DFT results

Formula  System  Functional  Remark  log10 of the number of barrier crossings per second per free site from the gas at 1 Torr, 400 °C  log10 of the number of barrier crossings per second per free site from the gas at 1 Torr, 550 °C  log10 of the number of barrier crossings per second per free site from the gas at 1 Torr, 700 °C  log10 of the rate coefficient in s⁻¹ for crossing the barrier out of the adsorbed state at 400 °C  log10 of the rate coefficient in s⁻¹ for crossing the barrier out of the adsorbed state at 550 °C  log10 of the rate coefficient in s⁻¹ for crossing the barrier out of the adsorbed state at 700 °C
clean InAs(001)-β2(2×4)  reaction Si2H6(g) → SiH3* + SiH3* (dissociative adsorption; SiH3 goes to the In atom and SiH3 to the As atom) at a threefold atom at the trench's edge and the dimer atom that it bears (bare In and bare As), 2.96 nm² cell  transition-state theory on HSE06-D3(BJ)//r2SCAN+rVV10  r2SCAN+rVV10 missed its lab check on barriers  -4.2  -3.1  -2.3  0.8  2.8  4.2